Q: What does DD-r2SCAN + one-dimensional multiphonon theory with HSE06 coupling give for interstitial gallium (Gaᵢ) in gallium monophosphide (net spin moment: 1 μB for charge 0, 0 μB for charge -1) (remark: one charge is never the lowest (negative U); the carrier changes its orbital on the way; from an extrapolated curve; such values missed their lab check badly, and real capture can be far faster)?
A: The electron-capture cross section of the 0 charge state at room temperature, direct multiphonon process is 8.6e-16 cm².

Task: estimate the r2SCAN+rVV10 result for a surface Cu atom (bonded to 8 Cu, and to N of the adsorbate; 0.1 Å above the adsorbate-free surface's top heavy atom; one of 3 alike) beside intact adsorbed N2O on adsorbate-free Cu (100) facet (coverage = 0.99/nm2) (remark: at best metastable, as a reacted form is lower).
Answer: shortest Cu–Cu bond length 2.48 Å, max. Cu-Cu bond distance 2.71 Å and interatomic distance of the Cu-N bond (substrate to adsorbate) 1.94 Å